* amorphous phase of In-Ga-Zn-O with 5:1:6 cation stoichiometry, O atom (bonded to 1 In and 3 Zn; 3.49 Å from the defect) at an O vacancy holding one H (charge +1; as H on metal; the missing O was bonded to 3 In and 1 Zn; nearest metals Zn at 2.0 Å, In at 2.3 Å, In at 2.4 Å, In at 2.8 Å and In at 2.8 Å): LAK on r2SCAN geometries (remark: such values missed their lab check; a learned potential made the glass) C_Q (e²qQ/h) of ¹⁷O -1.42 MHz